Q: What does PBE0-D3(BJ)//ωB97X-D3(BJ) give for gaseous CI2 (name: diiodomethylene)?
A: The triplet energy relative to the singlet (without ZPE) is 0.20 eV.

Task: estimate the ωB97M-V//ωB97X-D3(BJ) result for gaseous RhO2⁻ (singlet, anion of: rhodium dioxide).
Answer: triplet energy relative to the singlet (without ZPE) 0.28 eV

Task: estimate the ωB97M-V//ωB97X-D3(BJ) result for gaseous Hf(NEt2)⁺ (singlet, cation of: (diethylamido)hafnium).
Answer: triplet energy relative to the singlet (without ZPE) 0.59 eV

Q: What does PBE0-D3(BJ)//ωB97X-D3(BJ) give for gaseous TeOCl⁻ (singlet, anion of: chlorooxotellurium) (remark: a ground state's spin is unsure)?
A: The triplet energy relative to the singlet (without ZPE) is 0.06 eV.

Task: estimate the r2SCAN-D4//ωB97X-D3(BJ) result for gaseous PtMe⁺ (singlet, cation of: methylplatinum) (remark: lacks the spin-orbit correction).
Answer: triplet energy relative to the singlet (without ZPE) 0.06 eV

Task: estimate the ωB97M-V//ωB97X-D3(BJ) result for gaseous RuOBr2 (name: dibromooxoruthenium) (remark: a ground state's spin is unsure).
Answer: triplet energy relative to the singlet (without ZPE) 0.16 eV

Q: What does B2GP-PLYP-D3(BJ)//ωB97X-D3(BJ) give for gaseous Pt(OAc)⁻ (singlet, rearranged, anion of: (acetato)platinum)?
A: The triplet energy relative to the singlet (without ZPE) is 0.57 eV.

Task: estimate the B2GP-PLYP-D3(BJ)//ωB97X-D3(BJ) result for gaseous IrMeCl3⁻ (singlet, anion of: trichloro(methyl)iridium) (remark: a ground state's spin is unsure).
Answer: triplet energy relative to the singlet (without ZPE) 0.13 eV